When a Zn atom (neighbours O at 1.83, 1.88 and 1.88 Å; nearest metal Zn at 2.95 Å; 2.43 Å from the defect) at an O vacancy (charge +2; the missing O was bonded to 2 In and 1 Zn; nearest metals Zn at 2.4 Å, Zn at 2.8 Å, In at 2.9 Å, Ga at 3.9 Å and Zn at 4.0 Å) in a-InGaZnO4 at a low density of 4.75 g/cm³ is calculated with HSE06 ΔSCF on r²SCAN geometries (remark: not checked against measurements; a learned potential made the glass; includes a lasting rearrangement of the glass; without the cell's charged background, about 0.2 eV higher per unit of positive charge), the ΔBE(Zn 2p) relative to the Zn mean in the defect-free film is 0.79 eV.

When an In atom (bonded to 6 O at 2.14 to 2.38 Å; 4.6 Å into the amorphous InGaZn4O7 from the interface) in a stack of non-crystalline HfO2 layer over a non-crystalline InGaZn4O7 underlayer is calculated with PBEsol ΔSCF on HSE06 geometries (remark: atoms' shifts narrowly missed their lab check; one small model of the interface), the In 3d binding energy shift relative to the average inside the amorphous InGaZn4O7 is 0.02 eV, the initial-state In 3d core-level shift with respect to the average line position inside the a-InGaZn4O7 is 0.04 eV and the final-state term of ΔE_B(In 3d) relative to the mean line inside the a-InGaZn4O7 is -0.02 eV.

We ran ωB97M-V//ωB97X-D3(BJ) on the gas-phase dissociation MoCp2Me2⁺ → MoCpMe2⁺ + Cp (remark: not checked against measurements; a ground state's spin is unsure) and found that its D(0 K) is 4.03 eV.

We ran DFT (LDA) on Pca2₁ HfO2 with 3.12% La on cation sites and 1.56% F on anion sites (fully relaxed, single Hf31LaO63F SQS) (remark: not checked against measurements) and found that its ⟨ε_∞⟩ is 5.12.

We ran HSE06-D3(BJ)//r²SCAN+rVV10 on the reaction CH3* + H* → CH2* + H2(g) (elimination from an adsorbed fragment; the group's H leaves with the other site's H) at two neighbouring top atoms (C-CH3 and C-H) on 4H-SiC(000-1) with all other surface sites terminated by H (0.98 nm² supercell) (remark: its k-points omit Γ, so the gap may be too wide) and found that its slab ε_LUMO referenced to the vacuum level (after the step, any evolved gas removed) is -2.80 eV.

We ran DFT (r2SCAN) on Cl_O in amorphous In-Ga-Zn-O (In:Ga:Zn = 4:1:1) (site average) (remark: a learned potential made the glass; not checked against measurements; the sites that gave a value needn't be typical) and found that its energy of reaction of ½Cl2 with the oxygen vacancy of charge +2 to give a filled site of charge +1 (Fermi level at the bottom of the conduction band, negative if energetically favourable) is -1.07 eV.

We ran r²SCAN+rVV10 on a surface W atom (bonded to 10 W, and to Si of the adsorbate; 0.1 Å above the adsorbate-free surface's top heavy atom) beside the adsorbed product of the step SiH2Cl2 → SiH2Cl* + Cl* on clean W(110) (coverage 0.88 × 10¹⁴ cm⁻²) (remark: the product may have lower forms) and found that its length of the shortest tungsten–tungsten bond is 2.72 Å, its largest bonded W–W distance is 3.18 Å and its interatomic distance of the W-Si bond (substrate to adsorbate) is 2.64 Å.

We ran DFT (LDA) on wurtzite ZnO doped with 16.7% Mg on the cation sites (film orientation (0001), 0% biaxial strain, Zn40Mg8O48 simulation cell, one quasi-random structure) (remark: not checked against measurements) and found that its piezoelectrically stiffened longitudinal sound velocity along the c axis is 6.72 km s⁻¹.

When substitutional Sn on the In sublattice at an anti-phase boundary on (110) in indium(III) phosphide (F-43m) (after a lateral shift from the ideal structure, charge state +1) is calculated with DFT (r2SCAN) (remark: not checked against measurements; the reference site may not be converged), the ΔE_seg (site adjacent to the fault plane, nearest position, negative = segregation favored) is -0.323 eV.

When the P-4m2 phase of Si3Ge with bismuth substituted for 0.694% of its silicon atoms (2.5×10²⁰ dopants per cm³) (ordered alloy, periodic array of neutral dopants, site beside 2 Si and 2 Ge, at the undoped r2SCAN lattice, site symmetry mm2, no spin-orbit coupling) is calculated with LAK on r²SCAN geometries (remark: the same calculation in HSE06 missed its lab check; another form is close in energy, and other methods may prefer it; the sampled k-points may miss some valleys), the m*_opt (undoped host + jellium, same electron concentration) is 0.450 m_e and the Drude plasma frequency of the pristine host with the same electron concentration and a uniform compensating background is 0.877 eV.

We ran DFT (r2SCAN) on a Zn atom (bonded to 4 O and 1 H; to 4 O without the defect; 1.86 Å from the defect) at interstitial H (charge -1; as H on metal; nearest metals Zn at 1.6 Å, Zn at 1.9 Å, Ga at 2.2 Å, Ga at 3.0 Å and Ga at 3.1 Å) in amorphous Ga-Zn oxide (Ga:Zn = 1:1) (remark: such values missed their lab check; a learned potential made the glass; usually not the lowest form at this charge) and found that its ⁶⁷Zn quadrupolar coupling constant C_Q is 15.6 MHz and its asymmetry parameter η of the electric field gradient tensor is 0.71.

We ran DFT-PBEsol on the band of the wag of BH2 bonded to Ge and Si (one mode per cell) at the reacting site after the step B2H6(g) → BH3* + BH3(g) (at the two atoms of one dimer (bare Si and bare Ge)) on Si(001)-2×1 with adsorbed H on all spectator sites (cell area 2.4 nm²) (remark: not checked against measurements; the product may have lower forms) and found that its infrared band strength per cell for out-of-plane polarisation is 0.0 km/mol.

We ran rev-vdW-DF2//r²SCAN+rVV10 on the etch step *CoCl2 + *Cl → CoCl3(g) (the Co is an adatom, and takes Cl from the terrace) on Co(0001) with 1.2 Cl per nm² on its terrace (0.84 nm² cell) (remark: not checked against measurements; a higher saddle may lie on the way; the open-shell product is less sure; the saddle may be that of another motion) and found that its overall barrier including desorption (largest rise from any state to a later one) is 4.33 eV.

When the gas-phase dissociative ionization e⁻ + Nb(NtBu)F → Nb(NtBu) + F⁺ + 2 e⁻ is calculated with r²SCAN-D4//ωB97X-D3(BJ) (remark: not checked against measurements), the thermochemical threshold at 0 K is 23.52 eV.

We ran HSE06 on r²SCAN geometries on an In atom (with a share of the trapped electrons; neighbours O at 2.12, 2.13, 2.17, 2.23 and 2.28 Å; nearest metal Zn at 2.82 Å; 2.1 Å from the defect) at an O vacancy (charge 0; the missing O was bonded to 3 In and 1 Zn; nearest metals Zn at 1.9 Å, In at 2.1 Å, In at 2.2 Å, In at 2.7 Å and Zn at 3.3 Å) in amorphous In-Zn oxide (In:Zn = 1:1) (remark: such values missed their lab check, which had only other elements; a learned potential made the glass; the structure isn't a minimum in HSE06; it may ionize in a larger cell) and found that its ¹¹⁵In C_Q is 116 MHz and its asymmetry parameter η of the electric field gradient tensor is 0.47.

We ran BEEF-vdW on rev-vdW-DF2 geometries on an ordered monolayer of the amine C12H27N (R-NH2 → RNH2*, R = dodecyl) on bare monoclinic HfO2(001) substrate (remark: not checked against measurements; a small difference, which magnifies errors; at one density or more, includes a rearrangement of the surface) and found that its energy change per molecule added on taking the packing density from 2.53 to 3.79 per nm² (negative if energy is released) is -1.7 eV.

We ran rev-vdW-DF2 on Ga-substituted CoAl(110) (one Al replaced in the terminating Al/Co plane) (remark: this method missed its lab check on pure metals) and found that its E_subst for Ga replacing Al, with μ(Ga) = E(GaH3, gas) − (3/2)E(H2, gas) and μ(Al) = E(solid Al) per atom is -1.32 eV and its energy change on moving the impurity to this site from an equivalent site 4.1 Å below the surface is -0.47 eV.

We ran r²SCAN+rVV10 on the band of the rock of CH3 bonded to N (mixed with the antisymmetric deformation of CH3 bonded to N; the highest in wavenumber of 3 such; 2 modes per cell) at the reacting site before the step O-H* + O-Hf(C5H5)(NMe2)2* → (O)2Hf(C5H5)(NMe2)* + HNMe2 (earlier: HfCp(NMe2)3 binds at O-H and loses NMe2 as HNMe2) on amorphous SiO2 surface with 4.1 OH groups per nm² (cell area 1.5 nm²) (remark: not checked against measurements; one small patch, and a learned potential made the glass) and found that its infrared band strength per cell for out-of-plane polarisation is 3.9 km/mol.

When the (30-34)[1-210] symmetric tilt grain boundary in hcp Ti is calculated with RPBE (remark: not checked against measurements), the work of separation is 2.94 J/m^2.

When Ca,Mo-codoped polar orthorhombic ZrO2 (Pca2₁) with 3.12% Ca and 3.12% Mo on the cation sites (stress-free, one Zr30CaMoO64 SQS, homogeneous ferroelectric reversal along the tetragonal-mediated path) is calculated with r²SCAN+rVV10, the average anion displacement relative to the cations is 0.567 Å and the path-averaged Z* per anion is -1.97 e.

We ran r²SCAN+rVV10//rev-vdW-DF2 on CH3Cl* → CH3* + Cl* on Ru/Si-terminated RuSi(110) with the CsCl structure (remark: not checked against measurements) and found that its reaction energy relative to isolated adsorbed species, without coadsorbate interactions is -0.50 eV.

When As at the In position (As_In) in bixbyite indium(III) oxide (In position of site symmetry S6, defect charge +2, defect density 1E20/cm³, electron-phonon scattering not included) is calculated with PBEsol (partly with r²SCAN force constants) + T-matrix and Boltzmann transport (remark: the same calculation in r2SCAN missed its lab check on dopants that give free carriers; the defect's scattering is probably a little low), the ⟨τ_ph-def⁻¹⟩ at 0.5 THz is 0.015 ns⁻¹, the ⟨τ_ph-def⁻¹⟩ at 1 THz is 0.24 ns⁻¹, the ⟨τ_ph-def⁻¹⟩ at 1.5 THz is 1.3 ns⁻¹, the ⟨τ_ph-def⁻¹⟩ at 2 THz is 4.4 ns⁻¹, the ⟨τ_ph-def⁻¹⟩ at 3 THz is 42 ns⁻¹ and the ⟨τ_ph-def⁻¹⟩ at 4 THz is 79 ns⁻¹.

We ran RPBE on Pd_4/NH-TiN(111) (full NH layer on the next N sites) (without surface reaction) (remark: the same calculation in r2SCAN+rVV10 missed its lab check; a lower flat form between the capping groups may have been missed; an idealized termination) and found that its energy of the heaped or upright form less the flat-lying form is -0.53 eV.

When IrF* dissociation to Ir* and F* on the Ir(211) surface is calculated with optB88-vdW//rev-vdW-DF2 (remark: the same calculation in rev-vdW-DF2 missed its lab check), the activation barrier relative to the adsorbed reactant is 0.80 eV.